Calculated properties

crystal; case; theory; remark; electronic free energy relative to its polar form with 10×10¹³ holes per cm² [meV per 10-atom cell]; electronic free energy relative to its polar form with 3×10¹³ holes per cm² [meV per 10-atom cell]; electronic free energy relative to its polar form with 1×10¹³ holes per cm² [meV per 10-atom cell]; electronic free energy relative to its polar form with no carriers [meV per 10-atom cell]; electronic free energy relative to its polar form with 1×10¹³ electrons per cm² [meV per 10-atom cell]; electronic free energy relative to its polar form with 3×10¹³ electrons per cm² [meV per 10-atom cell]
CuInP2S6-type monolayer of CuGaP2S6 at the transition state of uniform polarization reversal; the polar form is taken with its dipole pointing up, doped by two symmetric gates, carriers at 300 K, atoms held fixed; LDA; not checked against measurements; -2.29; 109.64; 146.30; 165.48; 162.09; 153.68